Calculated properties

Compound	Symmetry	Case	experiment	Functional	B0 [GPa]
tetragonal InHgCs2Br6	P4/mmm, tetragonal	-	-	SevenNet-l3i5 (machine-learned potential)	21
Ni6Si2Ge	P-6	-	-	PET-OMat-S (machine-learned potential)	176
tetragonal AlCoIrTa	P4mm, tetragonal	-	-	PET-OMat-S (machine-learned potential)	215
Ti2GeO6	C222	-	-	rigid-ion Morse (force field)	98
gallium mononitride	-	-	bulk modulus = 210 GPa (wurtzite, 300 K, adiabatic, from the measured elastic constants)	r2SCAN	197
rhombohedral OsNbLi2O6	R-3, rhombohedral	-	-	MACE-MPA-0 (machine-learned potential)	129
Pb2HfTiO6	P4mm	-	-	PBEsol	130
hexagonal Ru6MoTi	P-6m2, hexagonal	-	-	MACE-MPA-0 (machine-learned potential)	267
SnSi3	P-4m2	on the lattice of GeSi3	-	PBE	113
trigonal Ni2Zr3PdSi3	P3m1, trigonal	-	-	SevenNet-0 (machine-learned potential)	136
ScIn2AlN4	P3m1	-	-	PBEsol	150
GeZrO3	Pm-3m	-	-	PBE	159
trigonal Zn5CdTe6	P3m1, trigonal	-	-	Stillinger-Weber (force field)	50
orthorhombic Sb3N5	Cmcm, orthorhombic	-	-	SevenNet-l3i5 (machine-learned potential)	151
trigonal Ge5Si7	P3m1, trigonal	-	-	GFN1-xTB (tight binding)	78
orthorhombic V2Hf3N5	Immm, orthorhombic	-	-	SevenNet-l3i5 (machine-learned potential)	248
L12 MnPt3	Pm-3m	-	-	PBE	216
tetragonal Ni2CdO4	I4_1/a, tetragonal	-	-	PET-OMat-S (machine-learned potential)	128
trigonal Ta2ZrC2Si	P-3m1, trigonal	-	-	MACE-MPA-0 (machine-learned potential)	199
Ga3NPAs	P3m1	-	-	PET-OMat-S (machine-learned potential)	80
Ag2SbPS4	C2/m	-	-	PET-OMAD-S (machine-learned potential)	82
hexagonal MoMg2B6	P6/mmm, hexagonal	-	-	PET-OMat-S (machine-learned potential)	187
rhombohedral Sn2Cd4SiGeO12	R-3, rhombohedral	-	-	MACE-MPA-0 (machine-learned potential)	173
tetragonal NbHfSr2O6	P4/mmm, tetragonal	-	-	SevenNet-l3i5 (machine-learned potential)	159